Simulation summary

r²SCAN+rVV10 run on Ru_3/m-HfO₂(-111) with 2.3 terminal OH/nm² and 2.3 bridging OH/nm² (remark: this method missed its lab check; reactions weren't searched for, so a lower one may exist) finished: ΔE (surface-bond-breaking vs lowest-energy intact configuration) = -0.22 eV